First-principles data

We ran r2SCAN on an added Ni atom in a-ZrO2 (defect charge +2, ensemble average over cells) (remark: a learned potential made the glass; an electronic state is unsure) and found that its Bader charge of Ni (at the transition state of migration) is 1.15 e, its net spin moment (at the transition state of migration) is 1.3 μB, its distance from Ni to its nearest atom (at the transition state of migration) is 1.83 Å and its strain energy of the glass (at the transition state of migration) is 3.89 eV.
When an extra nickel atom in a low-density model of amorphous SiO2 (defect charge +1, energetically preferred site of each cell, arithmetic mean over cells) is calculated with r2SCAN (remark: the glass is a bond-switching model), the Bader charge of Ni is 0.77 e and the net spin moment is 1 μB.
We ran r2SCAN on an added Ni atom in a-Al2SiO5 (defect charge 0, ensemble average over cells) (remark: a learned potential made the glass) and found that its Bader charge of Ni (at the start of migration) is 0.03 e, its net spin moment (at the start of migration) is 0.0 μB, its distance from Ni to its nearest atom (at the start of migration) is 1.85 Å and its strain energy of the glass (at the start of migration) is 0.73 eV.
When Ni migration by the interstitial mechanism in NbC (Fm-3m) is calculated with r2SCAN, the Bader charge of Ni (in the lowest state) is 0.10 e, the magnetic moment of Ni (in the lowest state) is 0 μB, the relaxation volume (in the lowest state) is 14.2 Å³, the shortest Ni-C distance (in the lowest state) is 1.95 Å and the shortest Ni-Nb distance (in the lowest state) is 2.27 Å.